Simulation summary

Crystal & Space group & System & Method & Remark & Result & lab value \\
\hline
orthorhombic B$_4$HfV & Pmmm & (1,1) superlattice & DFT-PBEsol & - & bulk elastic modulus 271 GPa & - \\
tetragonal MgS$_3$Te$_2$Zn$_4$ & I$\bar{4}$m2 & - & DFT (r2SCAN) & - & formation energy per atom -0.85 eV/atom & - \\
tetragonal BrCl$_4$IRb$_2$Se & I4mm & biaxial ε$_∥$ = -1.2%, (110) plane & r2SCAN+D3(BJ)-ATM & - & computed minimum direct energy gap 2.218 eV & - \\
Mg8SeSTe6 & Pm, No. 6 & +2% [010] uniaxial strain, lateral dimensions fixed & DFT (r2SCAN) & - & softest optical mode frequency at q = 0 (negative if unstable) 45.65 cm^-1 & - \\
zinc-blende AlSb & - & biaxial ε$_∥$ = +0.75%, (110) plane & DFT (r2SCAN) & - & computed band gap 1.44 eV & unstrained AlSb (cubic, F-43m): band gap 1.62 eV (298 K) \\
rhombohedral Hg$_3$Mg$_3$Se$_7$Zn & R3 & - & DFT-PBEsol & - & computed band gap 0.70 eV & - \\
trigonal Ag$_2$Cu$_3$Ni & P$\bar{3}$m1 & - & PET-OMat-S (machine-learned potential) & - & formation energy per atom 0.14 eV/atom & - \\
SrAg2Se2 & R-3m & - & SevenNet-0 (machine-learned potential) & without LO-TO splitting & ω$_{max}$(Γ) 137 cm^-1 & - \\
hexagonal AsNaSn & P6$_3$mc & - & r2SCAN+D3(BJ) & - & hole effective mass (harmonic mean over directions) 0.329 m₀ & - \\
rhombohedral CdPb$_3$S$_5$Sn & R3m & - & DFT (r2SCAN) & - & softest optical mode frequency at q = 0 (negative if unstable) 25.84 cm^-1 & - \\
monoclinic At$_3$Cd & C2 & - & DFT-PBEsol & doubtful & hole effective mass (harmonic mean over directions) 1.044 m₀ & - \\
monoclinic AuBi$_3$Fe & P2$_1$/m & - & DFT (r2SCAN) & - & spin polarization near E$_F$ -10.57 %; largest on-site spin moment 2.709 μB & - \\